DFT results

Calculations on NbRhSb (F-43m) with HSE06 yield a DOS near EF (about ±0.4 eV) of 0.621 states/eV per atom, a degree of spin polarisation around EF of 79.30 % and a maximum local spin moment of 0.782 Bohr magnetons.
With PBEsol, we obtain for LaMn2Ge2N (Cmmm) (-2% biaxial strain in the (001) plane) a DOS near EF (about ±0.4 eV) of 0.709 states/eV per atom, an ω_max(Γ) of the simulation cell of 605.0 cm^-1, a maximum local spin moment of 1.870 Bohr magnetons, a strain energy Es of 10.18 meV atom⁻¹ and a half-trace of the in-plane stress tensor (compression negative) of -5.580 GPa.
Calculations on Au2Cu9Pd (P-3m1) with PBEsol yield a DOS near EF (about ±0.4 eV) of 0.274 states/eV per atom, a polycrystalline shear modulus in the Voigt-Reuss-Hill approximation of 64.94 GPa, a VRH Young's modulus of 173.3 GPa, an elastic modulus C11 of 281.9 GPa, an elastic modulus C12 of 131.4 GPa and an elastic modulus C13 of 111.3 GPa.
Calculations on CoNiSc2Zn2Zr2 (I4mm) with optB86b-vdW yield a DOS near EF (about ±0.4 eV) of 0.834 states/eV per atom.
Calculations on InGa2Te2 (Cm) with r2SCAN yield a DOS near EF (about ±0.4 eV) of 0.304 states/eV per atom, an ω_max(Γ) of the simulation cell of 147.3 cm^-1 and a mixing energy relative to In3Te2 and Ga3Te2 in the R-3m structure of 4.561 meV atom⁻¹.
With WC, we obtain for NbScSi (P4/nmm) a DOS near EF (about ±0.4 eV) of 0.788 states/eV per atom.
Calculations on AlHgSc2 (P4/mmm) with LDA yield a DOS near EF (about ±0.4 eV) of 0.766 states/eV per atom.
With BEEF-vdW, we obtain for AsBiPSbSc4 (P2/m) a DOS near EF (about ±0.4 eV) of 0.322 states/eV per atom.